Calculated properties

formula & space group & case & functional & remark & result \\
\hline
an intermediate of the gas-phase oxidative addition NiCl2 + N2H4 → Ni(NH2)2Cl2 & - & triplet, with both the old and the new bonds & ωB97X-D3(BJ) & - & length of the nitrogen–nitrogen bond that breaks during the reaction 1.44 angstrom; Mayer bond order of the nitrogen–nitrogen bond that breaks during the reaction 0.98; Ni-N internuclear distance for the bond formed in going from reactants to products 2.08 angstrom; bond order (Mayer) of the Ni–N bond formed on going from reactants to products 0.36 \\
thermal ALD of TiSi$_{2}$ on Si/Ti-terminated C54-TiSi$_{2}$(131) (axes a < b < c) from Ti(N(CH$_{3}$)$_{2}$)4, then SiH$_{2}$Cl$_{2}$ & - & doses: 10 Pa for 2 s then 100 Pa for 10 s, with 5 s purges & a mean-field microkinetic model on rev-vdW-DF2 (worse than guessing on published processes) & this model missed its lab check; the model has no sink for the precursor's carbon, so any that stays limits growth; saturation is unsure, as dense layers rebuild the surface; no growth of TiSi2, with solid C favoured; that may be false, as this functional puts deposition too far uphill & net growth per cycle of silicon at a deposition temperature of 400 °C 0.00 atoms/nm²; net growth per cycle of titanium at a deposition temperature of 400 °C 0.00 atoms/nm² \\
β-Si$_{3}$N$_{4}$(0001) with surface group densities of 6.0 nm⁻² for NH$_{2}$ and 6.0 nm⁻² for NH & - & etch step (*N)SiF3 + H2S(g) → *NH + SiF3(SH)(g) (H2S breaking the last Si-N back bond; once the site has reacted with 2 HF; the site also has a dative bond), 1.50 nm² cell & RPBE//r2SCAN+rVV10 & not checked against measurements; other bonds change too; the reference surface relaxed to a lower form & E$_{rxn}$ (non-interacting products minus non-interacting reactants) -0.24 eV; final-state energy relative to the separated reactants (products still adsorbed) -0.11 eV; desorption energy of the gas-phase product -0.13 eV \\
Al$_{0.25}$Ga$_{0.75}$N grown pseudomorphically on GaN(0001) & - & Ga atom (bonded to 4 N at 1.88 to 2.34 Å; 2.0 Å from the defect's centre; 0.9 Å into the GaN from the interface at the N face (000-1) of GaN) at interstitial H (charge +1; 2.8 Å into the GaN from the interface at the N face (000-1) of GaN) in a stack & HSE06 ΔSCF & atoms' shifts narrowly missed their lab check; one small model of the interface; the alloy is an ordered stand-in & ΔBE(Ga 2p) vs. the interior average of defect-free GaN 1.11 eV \\
intermediate in the aqueous cleavage of the Ge-Ge bond of GeH2-Ge on an edge of a ten-atom cage cut from germanium and capped with H, as on a (100) face (a cluster model of germanium) by OH⁻ & - & 3 further explicit waters, etchant at 1 mol/L, direct path with no adduct; at this point: with the bond broken and a new group on the center & ωB97M-V/SMD//B3LYP-D4 & - & IAO charge on the central Ge atom 0.69 e; IAO partial charge of the leaving germanium atom -0.39 e; WBI(Ge–O, new bond) 0.71 \\
the reaction SiH4* → SiH3* + H* on Ir(211) precovered with 1.6 hfac per nm² & - & 1.82 nm² cell, hfac: hexafluoroacetylacetonate & rev-vdW-DF2 & this method missed its lab check on clean surfaces' barriers; the saddle is mainly another motion than the bond's breaking; a reactant or product has no intact minimum & apparent activation barrier, referenced to the gas-phase reactant -0.07 eV \\
Hacac/Rh(100) & - & Hacac: acetylacetone (enol) & detailed balance with unit sticking on r2SCAN+rVV10//rev-vdW-DF2 & the same calculation in rev-vdW-DF2 missed its lab check on binding energies & log10 k$_{des}$ (s⁻¹) at 200 °C -8.2; log10 k$_{des}$ (s⁻¹) at 300 °C -3.4; log10 k$_{des}$ (s⁻¹) at 400 °C 0.0 \\
lone manganese atom on a free-standing one-layer 1T-SnS$_{2}$ membrane with one missing S atom in the top face & - & - & rev-vdW-DF2 on r2SCAN+rVV10 geometries & not checked against measurements; may not be converged; a trap on the path costs more to leave; from below, a trap on the path costs more to leave; assumes that the spin changes freely & E$_{a}$ for penetration of the sheet from above, from the landing site 0.28 eV; through-sheet diffusion barrier from below, starting at the landing site 1.03 eV \\
hexagonal NbB$_{2}$ & P6/mmm, #191 & Au diffusing by the vacancy mechanism, on Nb's site, paired with a vacancy of Nb & optB86b-vdW on r2SCAN geometries & not checked against measurements & impurity–vacancy binding energy (positive if attractive) 0.86 eV \\
amorphous phase of In-Ga-Zn-O with 1:3:6 cation stoichiometry & - & O atom (bonded to 1 Ga and 3 Zn; 3.04 Å from the defect) at an O vacancy holding two H (charge +2; as one H on metal and a hydroxyl; the missing O was bonded to 4 Zn; nearest metals Zn at 1.8 Å, Zn at 2.1 Å, Zn at 2.7 Å, Zn at 2.9 Å and Ga at 3.5 Å) & r²SCAN & such values missed their lab check; a learned potential made the glass & C_Q(¹⁷O) 4.02 MHz; asymmetry parameter of the nuclear quadrupole interaction 0.33 \\
cubic W & Im$\bar{3}$m, #229 & [$\bar{1}$11] step on the (211) surface, unreconstructed, one layer high, from the vicinal (312) surface with terraces 6.7 Å wide, for the W atom with 10 neighbours within 3.28 Å & PBEsol & - & outward displacement from the bulk position normal to the vicinal surface -0.09 angstrom; average bond length change relative to bulk -1.7 %; centre of gravity of the occupied d states referenced to the Fermi energy -2.47 eV \\
c-In$_{2}$O$_{3}$ & - & complex formed by substitutional Ga on the In site and substitutional F on the O site, in its lowest form at each charge & DD-r2SCAN & not checked against measurements & ΔV$_{rel}$ (q = +1, E$_{F}$ = E$_{V}$) -6.2 Å3; relaxation volume in charge state +1 with the Fermi level at the conduction band minimum -0.5 Å3; min. slope of formation energy vs. (001) biaxial tensile strain across orientational variants of the defect, q = +1, E$_{F}$ = VBM 61 meV/%; (dE_f/dε_∥)_max over orientations, (001) biaxial strain, tension positive, q = +1, E$_{F}$ = E$_{VBM}$ 79 meV/%; minimum ∂E$_{form}$/∂ε over orientations, uniaxial tension along [110] with lateral relaxation, charge state +1, Fermi level at E$_{v}$ 16 meV/%; max. dE_f/dε over orientations (uniaxial stress ∥ [110], tensile ε > 0, q = +1, E$_{F}$ = E$_{VBM}$) 34 meV/% \\
hexagonal CdSe & P6$_{3}$mc, #186 & fluorine on a selenium site at an I2-type (0001) stacking fault, charge +1 & PBEsol on r2SCAN geometries & not checked against measurements & dopant segregation energy at the site closest to the fault plane, taken from the side of the polar fault with the lower dopant energy, negative values meaning segregation is favored 0.048 eV; dopant segregation energy at the most favorable site near the fault, taken from the side of the polar fault with the lower dopant energy, negative values meaning segregation is favored 0.000 eV \\
the second transition state in the aqueous cleavage of the Si-Si bond of SiF3-SiF3 (a cluster model of silicon) by HF2⁻ & - & 3 further explicit waters, etchant at 1 mol/L, associative path; at this point: Si-F forms and 2 H transfers & ωB97M-V/SMD//B3LYP-D4 & - & Wiberg bond index of the Si–Si bond to the leaving group 0.80; IAO charge on the central Si atom 1.66 e; IAO partial charge of the leaving silicon atom 1.53 e; Si-F WBO (bond being formed) 0.11 \\
the reaction SiH3Cl* → SiH3* + Cl* on Si-terminated TaSi2(10-12) precovered with 7.9 CH3O per nm² & - & 1.53 nm² cell & optB88-vdW//rev-vdW-DF2 & the same calculation in rev-vdW-DF2 missed its lab check on clean surfaces' barriers; the surface itself rearranges; an adsorbed state may be short-lived; it may split as it lands; the layer has a lower arrangement that the search missed; the search may have missed a lower arrangement of the layer; may include a further rebuilding of the surface; no saddle, and the path may rise further & activation energy along the proposed path, from the adsorbed reactant 0.35 eV \\
α-quartz GeO$_{2}$ & P3$_{1}$21, #152 & Au at an interstitial site & r2SCAN with HSE06 band edges & a lower state may be missing; spin-orbit coupling matters here, and is left out; less sure for a partly filled d or f shell; an unsure finite-size correction; the carriers may be the host's own; a charge may not be stable; the host's gap may be too narrow & triple donor level (2+/3+) above E$_{v}$ 0.81 eV; triple donor level (2+/3+) below E$_{c}$ 4.67 eV \\
gas-phase dissociative electron attachment e⁻ + PtHMe(cod) → PtH(cod)⁻ (rearranged) + CH3 & - & cod: 1,5-cyclooctadiene & r2SCAN-D4//ωB97X-D3(BJ) & not checked against measurements & thermochemical reaction threshold ΔE(0 K) 1.89 eV \\
bimolecular gas-phase exchange SiBr$_{4}$ + SiCl$_{4}$ → SiBr$_{3}$Cl + SiBrCl$_{3}$ & - & - & r2SCAN-D4//ωB97X-D3(BJ) & not checked against measurements & ΔH$_{rxn}$ at 298 K 1.3 kJ/mol \\
indium gallium oxide (amorphous, 1 In per 5 Ga) & - & H on metal at an O vacancy holding one H (charge +1) & LAK on r2SCAN geometries & such values missed their lab check, which had only other elements; a learned potential made the glass; some sites aren't minima in HSE06; some sites include a lasting rearrangement of the glass & mean ²H abs(C_Q), 6 sites bonded to 1 In and 1 Ga 0.074 MHz \\
wurtzite BeO & P6$_{3}$mc, #186 & complex formed by substitutional Li on the Be site and substitutional B on the Be site, in its lowest form at each charge & HSEsol & not checked against measurements & relaxation volume ΔV$_{rel}$ of the 0 charge state 1.6 Å3; formation energy sensitivity to equibiaxial tensile strain in the (001) plane for the defect with charge 0, ∂E$_{form}$/∂ε -55 meV/%; rate of change of the formation energy with uniaxial-stress tensile strain along [100], q = 0, lowest value over orientations -34 meV/%; rate of change of the formation energy with uniaxial-stress tensile strain along [100], q = 0, highest value over orientations -14 meV/% \\
isolated Cu adatom on Ta(110) whose top layer contains Sb at a fraction of 1/4 & - & - & transition-state theory on r2SCAN+rVV10 & not checked against measurements; the adatom is metastable, as it's lower once it enters or rearranges the surface; probably depends on the cell's size; the added element's arrangement is assumed; the prefactor is assumed, and may be tenfold off & site-exchange rate per path with a top-layer atom, 25 °C 1.4 s⁻¹; site-exchange rate per path with a top-layer atom, 100 °C 380 s⁻¹; site-exchange rate per path with a top-layer atom, 250 °C 240000 s⁻¹; site-exchange rate per path with a top-layer atom, 400 °C 8.3e+06 s⁻¹ \\
TaN(100) slab (cubic polymorph), initially bare, with O surface coverage of 10.4 atoms per square nanometre & - & reaction H2O(g) → O(surface) + H2(g), 0.77 nm² cell & rev-vdW-DF2//r2SCAN+rVV10 & not checked against measurements; a lower structure may exist; a rebuilt layer, which a real surface needn't reach; r2SCAN+rVV10's magnetism here may be an artefact; the slab may be too thin; the starting surface has a lower form & mean reaction energy between zero coverage and this coverage -1.79 eV \\
TaAl3 & I4/mmm & D022 structure, in compression along [001], other stresses relaxed & r²SCAN & - & length of the most stretched Ta–Al bond at 10% compressive strain 2.779 angstrom; length of the most stretched Ta–Al bond at 12% compressive strain 2.805 angstrom; length of the most stretched Ta–Al bond at 14% compressive strain 2.838 angstrom; length of the most stretched Ta–Al bond at 15% compressive strain 2.857 angstrom; length of the most stretched Ta–Al bond at 16% compressive strain 2.878 angstrom \\
the aqueous cleavage of the Si-H bond of SiH(SiH3)F-H (a cluster model of silicon) by HF & - & 3 further explicit waters, etchant at 1 mol/L, associative path & LC-ωPBE-D3(BJ)/SMD//B3LYP-D4 & this method missed its lab check & reactant-complex free energy at 25 °C, referenced to the free reactants 26.9 kJ/mol; Gibbs free energy of the intermediate (adduct) relative to the separated reactants at 25 °C 31.6 kJ/mol; free energy of the second transition state (Si–H bond breaking and hydrogen transfer) with respect to the isolated reactants at 25 °C 61.6 kJ/mol; G(product complex) − G(separated reactants) at 25 °C -59.0 kJ/mol \\